Simulation summary

| crystal | space group | case | theory | remark | result |
|---|---|---|---|---|---|
| Mg3SSe2 | Cc | (010) surface, 18.6 Å film | r²SCAN | - | calculated band gap 3.46 eV |
| monoclinic Y4HfC3N2 | Cm | - | HSE06 | - | calculated band gap 0.00 eV |
| Ti2VSn | - | film, in (110) orientation,, film thickness ~12 Å, plane indexed on the ordered lattice | GGA-PBEsol | - | lattice constant a 4.662 Å; lattice constant b 6.061 Å; mean distance to the nearest neighbour 2.672 Å; height between the outermost atoms 10.03 Å |
| rhombohedral Hf6NO (11-20) | R-3 | slab thickness = 11.0 Å | GGA-PBEsol | - | work function 3.41 eV |
| hexagonal MgYAu2 (10-10) | P63/mmc | slab thickness = 12.0 Å | r²SCAN | - | surface energy 1.44 J/m² |
| trigonal Pt2Al3 | P-3m1 | Zr-for-Pt substitution (ZrPt), site fraction 1/18 | r2SCAN+SOC | doubtful: it includes the strain energy of another functional's geometry | substitution energy 4.70 eV |
| tetragonal PdNi4Cu4 (001) | I4/mmm | slab thickness = 3.5 Å | HSE06 | - | calculated band gap 0.00 eV |
| Cr3Rh4 | C2/m | (001) surface, 11.6 Å film | HSE12 | - | density of states within about 0.2 eV of the Fermi level 0.686 states/eV per atom |
| Hf2GaAl3 | R-3m | Sc substituting for Hf, 1 in 8 | HSE06 | - | density of states within about 0.4 eV of the Fermi level 0.279 states/eV per atom |
| SiSn | P4322 | (001) surface, 8.9 Å film, hydrogen-capped | GGA-PBEsol | - | ionization potential 4.94 eV |
| monoclinic La3Rh7Au2 | C2/m | neutral vacancy on the Rh sublattice (VRh) (6-fold site), periodic cell with 36 atoms | r²SCAN | - | mean outward shift of the defect site's first shell of neighbours 0.047 Å; largest shift of a host atom 0.094 Å |
| orthorhombic YAu3 | Pmmn | - | r²SCAN | - | volume 19.8 Å³ per atom |